Calculated properties

We ran r²SCAN+rVV10 on Au2S3Si (Cmc21, #36) and found that its monolayer EA is 3.41 eV, its out-of-plane distance between a layer's outermost nuclei is 3.67 angstrom, its repeat distance per layer in the bulk is 5.82 angstrom and its shortest interatomic distance between layers is 3.50 angstrom.

When the BaCF2O3Zn (10-12) surface (P63/m, #176) (F termination above O) is calculated with r2SCAN meta-GGA, the surface energy is 0.6 J m-2.

When sulfur-site chlorine (Cl(S)) in MgMo3S4 (P-1, #2) (site 2i at 0.21 0.67 0.2) is calculated with HSE06 hybrid DFT, the (1+/1-) transition level above the valence band is 1.65 eV and the (1+/1-) transition level below the conduction band is 0.24 eV.

We ran r²SCAN+rVV10 with HSE06 band edges on oxygen-site carbon (C(O)) in O7STe2 (Pmn21, #31) (site 2a at 0 0.36 0.22) (remark: The perfect crystal gains by a distortion that a defect or a carrier set off in another calculation, so it is probably unstable at 0 K, and these numbers are for the undistorted form) and found that its number of singly occupied orbitals in the +2 charge state is 0.00, its number of singly occupied orbitals in the +1 charge state is 1, its number of singly occupied orbitals in the 0 charge state is 0.00, its number of singly occupied orbitals in the -1 charge state is 1 and its number of singly occupied orbitals in the -2 charge state is 0.00.